Simulation summary

We ran TASK on C on O's site near the interface of amorphous HfO2 on amorphous In3GaZn2O8 (0.5 Å into the amorphous In3GaZn2O8 from interface 1) (remark: one site in one model; the glass itself may hold the carrier; includes a wider rearrangement of the stack; the same calculation in HSE06 missed its lab check) and found that its ε(+2/-2) − E_VBM, a-In3GaZn2O8 is 2.04 eV.
We ran DFT-PBEsol on the band of the antisymmetric Hf-O stretch of OH bonded to two Hf (mixed with the bend of OH bonded to two Hf; the higher in wavenumber of 2 such; one mode per cell) at the reacting site before the step O-HfCl3* + H2O → O-HfCl2(OH)* + HCl (earlier: HfCl4 binds at O-H and loses Cl as HCl) on amorphous HfO2 surface with 6.7 OH groups per nm² (1.2 nm² supercell) (remark: not checked against measurements; one small patch, and a learned potential made the glass; less sure, as it couples to atoms that were held) and found that its infrared intensity per cell for polarization perpendicular to the surface is 21 km/mol.
We ran DFT-r2SCAN on an O atom (bonded to 3 Ga; to 2 Ga and 1 Zn without the defect; 1.63 Å from the defect) at an O vacancy (charge +2; the missing O was bonded to 3 Ga; nearest metals Ga at 1.9 Å, Ga at 2.2 Å, Ga at 2.3 Å, Ga at 3.0 Å and Ga at 3.5 Å) in amorphous GaZnO_x (Ga/Zn = 5/1) (remark: such values missed their lab check; a learned potential made the glass) and found that its NQCC C_Q for ¹⁷O is 5.42 MHz and its EFG asymmetry parameter η is 0.35.
We ran DFT-r2SCAN on tetragonal (P42/nmc) Hf0.5Zr0.5O2 with Ca on 3.12% of the cation sites and Ta on 6.25% of the cation sites (stress-free, one quasi-random Zr15Hf14Ta2CaO64 cell) (remark: the same calculation in r2SCAN+rVV10 missed its lab check; the tetragonal cell is distorted, and is tetragonal only on average) and found that its mean static dielectric constant at fixed strain is 32.3, its smallest principal value of ε_r^S (static) is 22.9, its intermediate principal static dielectric constant (strain-clamped) is 36.5 and its largest principal static ε_r at constant strain is 37.6.
We ran DFT-PBEsol on Si diffusion along the coincidence interface of Cu(111) with bcc Ta(110) (14:10 surface unit cells, twist angle 10.2°, in-plane strain in Ta of 3.1% and -2.7%) (remark: the same calculation in r2SCAN missed its lab check; an idealized interface; may depend on the cell's width) and found that its diffusion barrier of the Si_CuV_Cu pair along [-101] is 1.07 eV and its diffusion barrier of the Si_CuV_Cu pair along [1-21] is 1.07 eV.
When the H–F complex (H_{i}–F_{O}) in ZrHfO4 (Pc, no. 7) (O site, 1 Hf + 2 Zr neighbours at a mean 2.11 Å, net moment 0 μB at charge 0 and 1 μB at charge -1) is calculated with DFT-HSE06 (remark: one charge is never the lowest (negative U)), the acceptor ionization energy (0/-1) is 5.19 eV and the (0/-1) charge transition level below the CBM is 0.42 eV.
When the band of the antisymmetric La-O stretch of O bonded to Hf and three La (one mode per cell) at the reacting site after the step O-H* + O-HfCl3* → (O)2HfCl2* + HCl (earlier: HfCl4 binds at O-H and loses Cl as HCl) on hydroxylated hexagonal La2O3(0001), with 10.0 OH per nm² (1.2 nm² cell) is calculated with DFT-PBEsol (remark: not checked against measurements; one of several forms of this termination; the product may have lower forms), the infrared intensity per cell for polarization perpendicular to the surface is 0.2 km/mol.
We ran DFT-r2SCAN on a Ga dangling bond (backed by three As) with Si in place of the Ga near the interface of Al2O3 on In0.5Ga0.5As(110) (In0.5Ga0.5As side, 1.1 Å from interface 1, i.e. the upper (110) face of In0.5Ga0.5As meeting Al2O3) (remark: one site in one model; one charge is only metastable; the same calculation in HSE06 missed its lab check) and found that its E(+2/+1) − E_V, with E_V of In0.5Ga0.5As is -0.22 eV.
We ran DFT-r2SCAN on a Ga atom (bonded to 4 O at 1.80 to 1.90 Å) (the lower in coupling of 2 such) in amorphous GaZnO_x (Ga/Zn = 2/1) (non-defective cell, melt-quench realization 6) (remark: such values missed their lab check; a learned potential made the glass) and found that its nuclear quadrupole coupling constant C_Q of ⁷¹Ga is -23.6 MHz and its EFG asymmetry parameter η is 0.57.
When HCOOH adsorbate on a fluorinated m-ZrO2(-111) slab, 18.0 F atoms/nm² (not dissociated, surface concentration 0.75E14 cm-2) is calculated with r2SCAN+rVV10 (remark: the surface is metastable, as it has a lower form; a bond of the surface opens), the shortest adsorbate–surface O–Zr distance is 2.23 Å, the shortest H-bond distance r(H···F), adsorbate O-H donor is 1.59 Å, the maximum change in C–O bond length upon adsorption is -0.055 Å, the maximum change in O–H bond length upon adsorption is 0.029 Å and the maximum change in C–H bond length upon adsorption is -0.006 Å.
When the reaction Al(CH3)F2* → Al(CH3)F* + F* on Al/Ru-terminated RuAl(110) is calculated with r2SCAN+rVV10//rev-vdW-DF2 (remark: this method puts whole depositions too far uphill; the slab's lower magnetic state isn't used), the reaction energy for separately adsorbed reactants and products is 0.61 eV.
When Y impurity in Ta (Im-3m, no. 229) is calculated with PBEsol on r2SCAN geometries (remark: the same calculation in r2SCAN missed its lab check on differences between solutes; may not be converged with the cell's size; this route is in doubt), the equilibrium E_a for diffusion via vacancies, from the ground-state site is 3.24 eV.
We ran CCSD(T)//ωB97X-D3(BJ) on the gas-phase dissociative ionization e⁻ + WFCl5 → WCl5 + F⁺ + 2 e⁻ (remark: not checked against measurements; some of this molecule's thresholds have a large triples correction) and found that its thermochemical threshold at 0 K is 21.06 eV.
When the gas-phase reaction Hf(CH3O)3Cp + Si(OH)(NH2)3 → Hf(OSi(NH2)3)(CH3O)2Cp + CH3OH (second reactant: a molecular model of a silanol on nitride; surface modeled: silicon nitride) is calculated with ωB97X-D3(BJ), the S(products) − S(reactants) at 298 K and 1 bar is -32.3 J/(mol K).
When the etch step (*O)2Si(OH)2 + HCl(g) + H2O(g) → (*O)2SiCl(OH) + H2O(g) + H2O(g) (HCl replacing OH, with H2O as the proton's relay) on silanol-terminated alpha-quartz SiO2 (0001) surface, 9.7 OH nm⁻², all geminal (surface unit cell of 1.44 nm²) is calculated with ωB97M-V//r2SCAN+rVV10 (remark: not checked against measurements), the energy of reaction between the separated reactants and the separated products is 0.48 eV, the final-state energy before desorption, relative to the separated reactants is -0.20 eV and the total desorption energy of both gaseous products is 0.68 eV.
We ran DD-PBE0 on HSE06 geometries on the Cu–Al complex (Cu_{Zn}–Al_{Zn}) in zincite (ZnO) (charge +1, spin 1/2, about Cs symmetry, nucleus: Zn with 4 O at 1.96 to 1.97 Å, 3.28 Å from the atom with the most spin, mean of 2 alike) (remark: the isotropic part lacks core polarization) and found that its ⁶⁷Zn Fermi contact parameter a is -1.28 MHz and its ⁶⁷Zn dipolar hyperfine coupling T (A∥ = a_iso + 2T) is 0.18 MHz.